Calculated properties

| formula | symmetry | method | rhodium 4d occupation number per atom | occupied Rh 4d band center relative to the Fermi level [eV] | iridium 5d occupation number per atom | occupied Ir 5d band center relative to the Fermi level [eV] | platinum 5d occupation number per atom | occupied Pt 5d band center relative to the Fermi level [eV] |
|---|---|---|---|---|---|---|---|---|
| Rh2Ir7Pt | No. 2 | r²SCAN | 8.2 | -3.37 | 7.8 | -3.84 | 8.8 | -4.41 |